First-principles data

Compound & Space group & Case & Theory & Remark & Result \\
\hline
an extra Na atom in amorphous Si4O5N2 & - & charge 0, mean over cells' lowest sites & PBEsol on r²SCAN geometries & not checked against measurements; a learned potential made the glass; charge or spin leaves the guest in some cells & solution energy referenced to bulk Na -0.67 eV; E$_{sol}$ vs. isolated Na atom -1.83 eV \\
bare W(110) & - & reaction AlEt3 → AlEt2* + Et* (AlEt3 = triethylaluminium), 1.13 nm² cell, gas at 10 Pa & transition-state theory on rev-vdW-DF2//r²SCAN+rVV10 & this method missed its lab check on sticking probabilities; a lower path may exist; a lower, reacted state exists; the saddle may be that of another motion & base-10 logarithm of the unimolecular rate constant from the adsorbed state in s⁻¹ at 250 °C 12.7 \\
monoclinic zirconium(IV) oxide & - & N$_{O}$–H$_{i}$ center, charge -1, spin 1/2, on the O site with 3 Zr at a mean 2.09 Å, about C1 symmetry, nucleus: Zr with 6 O at 2.13 to 2.28 Å, 1 N at 2.17 Å and 1 H at 2.41 Å, with the most spin & r²SCAN on HSE06 geometries & not checked against measurements; this charge is never the stable one & quadrupole interaction constant eQV_zz/h for zirconium-91 21.3 MHz \\
SiGe (F-43m) at a substitutional P doping level of 2.2×10²⁰ cm⁻³ (Ge-site dopant fraction x = 0.926%) & - & ordered alloy, periodic array of neutral dopants, at the undoped r2SCAN lattice, no spin-orbit coupling & TASK on r²SCAN geometries & not checked against measurements & Fermi-surface band velocity as a fraction of the undoped band's, corrected for folding by the dopant superlattice 0.98; spectral weight of the unfolded band at the Fermi surface 94 %; P band character at E$_{F}$ 2.4 %; pre-doping band weight on the replaced atom at E$_{F}$ 0.5 % \\
gaseous Ir(Me-amd)(CO)2 & - & 10 Pa in 100 Pa of N2, Me-amd: N,N'-dimethylacetamidinate & unimolecular rate theory on ωB97M(2)//PBE0-D3(BJ) & the same calculation in ωB97M-V missed its lab check on main-group rates & upper-limit log10 k$_{tot}$ (k$_{tot}$ in s⁻¹), single-step unimolecular dissociation, all channels, 100 °C -21.2; upper-limit log10 k$_{tot}$ (k$_{tot}$ in s⁻¹), single-step unimolecular dissociation, all channels, 200 °C -12.8; upper-limit log10 k$_{tot}$ (k$_{tot}$ in s⁻¹), single-step unimolecular dissociation, all channels, 300 °C -7.4; upper-limit log10 k$_{tot}$ (k$_{tot}$ in s⁻¹), single-step unimolecular dissociation, all channels, 400 °C -3.6; temperature at which the maximum estimate of the total one-step unimolecular dissociation rate reaches 0.01 s⁻¹ 455 °C \\
reactant adduct in the vapor-phase protolysis step InCl$_{3}$ + HCOOH → In(HCOO)Cl$_{2}$ + HCl & - & singlet & PBE0-D3(BJ)//ωB97X-D3(BJ) & not checked against measurements & enthalpy change from the free reactants at 298 K -96.5 kJ/mol \\
Ta(110) with a terrace Cl density of 4.9 per nm² & - & etch step *TaCl3 + *Cl → TaCl4(g) (the Ta is an adatom, and takes Cl from the terrace), 1.23 nm² cell & rev-vdW-DF2//r²SCAN+rVV10 & not checked against measurements; a higher saddle may lie on the way; the open-shell product is less sure & overall barrier including desorption (largest rise from any state to a later one) 4.35 eV \\
amorphous InGaZnO4 (cooled at 3 K/ps) & - & - & HSE06 & a learned potential made the glass & fraction of the lowest unoccupied orbital localized on In 23 %; fraction of the lowest unoccupied orbital localized on Ga 12 %; fraction of the lowest unoccupied orbital localized on Zn 14 %; fraction of the lowest unoccupied orbital localized on O 51 % \\
4H-SiC & P63mc & interstitial F next to interstitial F, in its lowest form at each charge & DD-r²SCAN & not checked against measurements & relaxation volume of the defect with charge 0 16.9 Å³; biaxial strain coefficient of the formation energy, (001) plane, tensile strain positive, charge state q = 0 -542 meV/%; strain sensitivity of the defect formation energy under [100] uniaxial tensile stress, signed minimum over orientations (q = 0) -287 meV/%; maximum ∂E$_{form}$/∂ε over orientations, uniaxial tension along [100] with lateral relaxation, charge state 0 -88 meV/% \\
bare (111) surface of cubic bixbyite Y$_{2}$O$_{3}$ & - & surface Y atom (bonded to 5 O, and to Cl of the adsorbate; 1.1 Å below the adsorbate-free surface's top heavy atom) beside reacted MoO2Cl2 (split into ClMoO2 (on O and Y) and Cl (on Y)), coverage 0.52 per nm² & r²SCAN+rVV10 & other products may be lower & shortest Y–O bond length 2.16 Å; d$_{max}$(Y–O) 2.49 Å; length of the Y-Cl bond to the adsorbed species 2.92 Å \\
NF$_{3}$ on a (2×2)-O overlayer at fcc hollows on Ir(111), θ_O = 1/4 ML & - & coverage 0.98 per nm², intact & vdW-DF2 & at best metastable, as a reacted form is lower in r2SCAN+rVV10 & shortest N-Ir bond length between adsorbate and surface 1.97 Å \\
molybdenum (Mo) & Im$\bar{3}$m, cubic & step running along [01$\bar{1}$] that results from misorientation towards (111) on the (211) surface, unreconstructed, one layer high, from the vicinal (322) surface with terraces 9.0 Å wide, mean over the Mo atoms with 8 neighbours within 3.25 Å & PBEsol & - & outward displacement from the bulk position normal to the vicinal surface -0.17 Å; mean bond strain with respect to the bulk crystal -3.1 %; occupied d-band center relative to the Fermi level -2.22 eV \\
CH$_{2}$CH* → CH$_{2}$* + CH* on Rh(211) & - & - & harmonic transition-state theory on optB88-vdW//rev-vdW-DF2 & the same calculation in rev-vdW-DF2 missed its lab check on barriers & log10(k$_{f}$/s⁻¹) at 200 °C 1.7; log10(k$_{f}$/s⁻¹) at 300 °C 3.6; log10(k$_{f}$/s⁻¹) at 400 °C 5.0; common logarithm of the rate constant of the back reaction in s⁻¹ per site, at 300 °C and unit coverages 1.5 \\
monoclinic hafnium(IV) oxide & P2$_{1}$/c, monoclinic & W$_{Hf}$–Va$_{O}$ center, in its lowest form at each charge & r²SCAN & its two charges lie on unlike sites or axes; not checked against measurements & (0/−) defect level above the top of the valence band 3.85 eV; pressure coefficient of the (0/-1) transition level relative to the valence band maximum 29 meV/GPa; pressure coefficient of E$_{C}$ − ε(0/-1) -24 meV/GPa \\
Sn at the Mo/TiN coincidence phase boundary, (110) plane of Mo against the Ti-terminated (111) plane of TiN & - & one solute atom per 0.98 nm², matched at 14:13 surface cells, rotated by 0.8°, TiN strained by 0.2% and -2.7% & RPBE & the same calculation in r2SCAN missed its lab check; an idealized interface, with no sites tried inside the TiN & change in Griffith work of interfacial separation per solute atom (Rice-Wang, negative if embrittling), solute on the molybdenum fracture surface -1.60 eV \\
amorphous In-Ga-Zn oxide (In:Ga:Zn = 4:2:3) & - & Ga atom (neighbours O at 1.81, 1.82, 1.85 and 1.89 Å; nearest metal Ga at 2.99 Å; 2.25 Å from the defect) at interstitial H (charge 0; as H on metal; nearest metals In at 2.0 Å, In at 2.2 Å, Ga at 2.3 Å, In at 2.5 Å and In at 3.3 Å) & LAK on r²SCAN geometries & a learned potential made the glass; this form is never the stable one in HSE06 & spin-up minus spin-down s-electron count in the atomic PAW sphere -0.003 electrons; p spin population ρ$_{p}$ inside the atom's PAW sphere -0.006 electrons; on-site d spin population (PAW sphere) -0.001 electrons \\
EtCpH adsorbed on Al/Ni-terminated NiAl(110) & - & EtCpH: 1-ethylcyclopentadiene & rev-vdW-DF2 & this method missed its lab check on binding energies & adsorption Gibbs free energy ΔG$_{ads}$(T, p) at T = 200 °C and p = 10 Pa, harmonic approximation 0.57 eV; adsorption Gibbs free energy ΔG$_{ads}$(T, p) at T = 300 °C and p = 10 Pa, harmonic approximation 0.85 eV; adsorption Gibbs free energy ΔG$_{ads}$(T, p) at T = 400 °C and p = 10 Pa, harmonic approximation 1.12 eV \\
intermediate in the gas-phase ligand-exchange reaction SiBr$_{4}$ + AlH$_{3}$ → SiHBr$_{3}$ + AlH$_{2}$Br & - & singlet, with both the old and the new bonds & r²SCAN-D4//ωB97X-D3(BJ) & not checked against measurements & enthalpy change from the free reactants at 298 K -8.9 kJ/mol \\
amorphous In-Ga-Zn oxide (In:Ga:Zn = 2:2:1) & - & Ga atom (bonded to 5 O at 1.88 to 2.02 Å), defect-free, quenched sample 5 & r²SCAN & such values missed their lab check; a learned potential made the glass & ⁷¹Ga quadrupolar coupling constant C_Q -10.8 MHz; asymmetry parameter η of the electric field gradient tensor 0.60 \\
SiHMe3 adsorbed on bare AlN(10-10) & - & coverage 1.08 per nm², intact & r²SCAN+rVV10 & at best metastable, as a reacted form is lower in r2SCAN+rVV10 & shortest H-Al bond length between adsorbate and surface 1.84 Å; largest adsorption-induced change in Si-H bond length 0.033 Å; largest adsorption-induced change in Si-C bond length -0.017 Å; largest adsorption-induced change in C-H bond length 0.012 Å \\
bare (111) face of copper & - & reaction SiH2(NEt2)2 → C8H21N2Si* + H* (by C-H scission; SiH2(NEt2)2 = bis(diethylamino)silane), 1.48 nm² cell & rev-vdW-DF2//r²SCAN+rVV10 & not checked against measurements & ΔE$_{rxn}$ (separated reactants → adsorbed products) -0.42 eV \\
V_O near the interfaces of a Hf$_{0.5}$Zr$_{0.5}$O$_{2}$/SiO$_{2}$ bilayer on Si(001) & - & 0.1 Å into the amorphous Hf0.5Zr0.5O2 from interface 3, the second interface of SiO2 with Hf0.5Zr0.5O2, at a site bonded to 1 Si + 1 Zr & TASK & one site in one model; a lower structure may be missing; the same calculation in HSE06 missed its lab check & effective correlation energy U for defect charge q = +1 -1.67 eV \\
single H2O inserted into amorphous In-Ga-Zn oxide (2:3:1 cation ratio) as an intact molecule or an OH pair & - & at a site beside a void where it rests at charge 0 as two hydroxyls, with O bonded to In at 2.09 Å, In at 2.21 Å, and O bonded to Zn at 1.94 Å, In at 2.14 Å & HSE06 (relaxed in HSE06) & a learned potential made the glass; not checked against measurements, and a related check on crystals missed; one site in one model & reaction energy for dissociation of the molecule into two hydroxyls -0.53 eV \\
amorphous multicomponent oxide with In, Ga and Zn cations in a mole ratio of 5:1:6 & - & O atom (neighbours In at 2.02 Å (which has 5 O), In at 2.19 Å (6 O), In at 2.20 Å (7 O); 2.93 Å from the defect) at an O vacancy (charge +2; the missing O was bonded to 1 In and 3 Zn; nearest metals Zn at 1.8 Å, Zn at 2.4 Å, Zn at 2.5 Å, Zn at 2.9 Å and In at 3.2 Å) & r²SCAN & not checked against measurements; a learned potential made the glass; without the cell's charged background, about 0.2 eV higher per unit of positive charge; with the core hole its sign may differ & initial-state contribution to the O 1s binding energy shift from the average over O atoms in the defect-free film -0.71 eV; initial-state ΔBE(O 1s) vs. the same atom without the defect -0.74 eV \\